First-principles data

formula	space group	case	method	remark	surface energy [J/m²]
BaPdCl4	Pbcn	(010) surface, 18.6 Å film	TM	doubtful: it includes the strain energy of another functional's geometry	0.3
Mo8Ru	I4/mmm, #139	(110) facet, 19.8-Å-thick slab	r2SCAN meta-GGA	-	3.1
OsTlO3	R-3, #148	(11-20) facet, 10.9-Å-thick slab	DFT (PBEsol)	-	0.6
ZrNbN	P4/nmm, #129	(100) facet, 8.2-Å-thick slab	optB86b-vdW	doubtful: it includes the strain energy of another functional's geometry	2.6
Cs2ZrCl6	Fm-3m, #225	(111) facet, 12.0-Å-thick slab	r2SCAN meta-GGA	-	0.1
TaWCr2	Fm-3m, #225	(110) facet, 4.3-Å-thick slab	DFT (PBEsol)	-	3.2
Hf3ZrBi2As2	P3m1	(11-20) surface, 3.9 Å film	DFT (PBEsol)	-	1.1
LuCuO3	Pnma, #62	(100) facet, 9.1-Å-thick slab	HSE06 hybrid DFT	-	1.0
InAuNiSn	C2/m, #12	(010) facet, 4.1-Å-thick slab	r²SCAN+rVV10	-	1.2
HfGe	Fm-3m, #225	(001) facet, 21.5-Å-thick slab	r²SCAN+SOC	-	1.0
NbIr4Al5	P4/mmm, #123	(101) facet, 8.7-Å-thick slab	MS-B86bl	doubtful: it includes the strain energy of another functional's geometry	2.8
Y2FeGa6	Fm-3m	(111) surface, 4.9 Å film	PET-OMat-S (machine-learned potential)	-	1.1
MgPtNiAl	F-43m	(110) surface, 4.3 Å film	HSE06 hybrid DFT	doubtful: it includes the strain energy of another functional's geometry	1.3
Au2Ag3	Immm, #71	(010) facet, 4.1-Å-thick slab	EAM (force field)	-	1.0
Ba6Mg5Ag	Cmmm, #65	(100) facet, 9.0-Å-thick slab	AM05	doubtful: it includes the strain energy of another functional's geometry	0.6
Ir3Si2	P-3m1, #164	(11-20) facet, 7.9-Å-thick slab	DFT-LDA	doubtful: it includes the strain energy of another functional's geometry	2.8
MnFe2Ni2	P4/mmm, #123	(110) facet, 6.9-Å-thick slab	MEAM (force field)	-	2.0
Ga2Ge2O7	C2/m, #12	(010) facet, 12.8-Å-thick slab	r2SCAN meta-GGA	-	0.9
Ga2Al2P3As	P3m1, #156	(11-20) facet, 9.7-Å-thick slab	HSE06 hybrid DFT	-	0.8
NaLi4NBr2	R-3m, #166	(11-20) facet, 5.7-Å-thick slab	MACE-MPA-0 (machine-learned potential)	-	0.3
Li2PbF6	P-31m, #162	(11-20) facet, 10.1-Å-thick slab	DFT-LDA	doubtful: it includes the strain energy of another functional's geometry	1.2
Ti2MoGe6	C222, #21	(001) facet, 13.4-Å-thick slab	DFT (PBEsol)	-	1.7
ScIrAl2	Cmcm	(001) surface, 14.0 Å film	HSE06 hybrid DFT	doubtful: it includes the strain energy of another functional's geometry	1.7
ZrIrNiAl	F-43m, #216	(110) facet, 6.6-Å-thick slab	r2SCAN meta-GGA	-	1.7